[r²SCAN+rVV10] SiO₂(101) (α-cristobalite, 4.9 single silanols/nm²), band of the antisymmetric C-H stretch of CH3 bonded to N (the lower in wavenumber of 2 such; 5 modes per cell) at the reacting site before the step O-Hf(C5H5)(NMe2)2* → O-HfH(C5H5)(NMe2)* + MeN=CH2 (earlier: HfCp(NMe2)3 binds at O-H and loses NMe2 as HNMe2), slab model with a cell area of 1.6 nm² (remark: such values missed their lab check in r2SCAN+rVV10): min. harmonic freq. in the band = 2991 cm⁻¹, highest harmonic frequency in the band = 3038 cm⁻¹, harmonic wavenumber for polarization perpendicular to the surface = 2995 cm⁻¹, band position (harmonic, electric vector parallel to the surface) = 3009 cm⁻¹
[r²SCAN] low-density non-crystalline InGaZnO₄ (mass density 5.24 g/cm³), Ga atom (neighbours O at 1.84, 1.86 and 1.96 Å; H at 1.58 Å; nearest metal In at 2.80 Å; 1.58 Å from the defect) at an O vacancy holding two H (charge 0; as two H on metals; the missing O was bonded to 2 In and 1 Ga; nearest metals Ga at 1.8 Å, In at 2.3 Å, In at 2.4 Å, Ga at 3.2 Å and Ga at 3.4 Å) (remark: such values missed their lab check; a learned potential made the glass): C_Q(⁷¹Ga) = 24.7 MHz, EFG asymmetry parameter η = 0.14
[r²SCAN + T-matrix and Boltzmann transport] baddeleyite-type hafnium(IV) oxide, C(Hf), BTE-RTA, T = 300 K, n_def = 1 × 10^20 cm^-3, charge q = -4, C relaxed into a vacancy–C_i-like complex, phonon–electron scattering omitted (remark: this method missed its lab check on dopants that give free carriers; the defect's scattering is probably a little low; the host's anharmonic force constants fit less well than usual): phonon frequency at 50% cumulative lattice thermal conductivity = 2.0 THz, phonon mean free path Λ corresponding to a normalized cumulative thermal conductivity of 50% = 27 nm